DFT results

AlFeMgO4 [Imma] by DFT (LDA) → largest spin moment on one atom 3.812 μB
Al5Co2Ti4 [P2/m] by rVV10 → density of states within about 0.4 eV of the Fermi level 0.639 states/eV per atom
CaHfIr [P4/nmm], (100) surface plane, 9.0 Å film by hybrid DFT (HSE06) → calculated band gap 0.00 eV
SrIrIn2 [Cmcm], (001) surface, 4.0 Å film by hybrid DFT (HSE06) → work function 3.36 eV
La2YLuO4Te2 [Amm2] by DFT (PBEsol) → volume 19.8 Å³ per atom
silver aluminium sulfide [P3m1], Cr_Ag, 1 in 9 by DFT (r2SCAN) → net spin moment of the cell 5 μB, largest spin moment on one atom 3.977 μB
Mo3Ta4W2 [P-3m1], (10-10) surface plane, 7.8 Å film by DFT (r2SCAN) → mean distance to the nearest neighbour 2.626 Å, distance between the film's outermost nuclei 6.278 Å, shortest distance between two atoms 2.480 Å
F4Rb2V [I4/mmm], Ba_Rb, 1 in 8 by DFT (r2SCAN) (remark: doubtful) → net spin moment of the cell 0.016 μB, largest spin moment on one atom 2.429 μB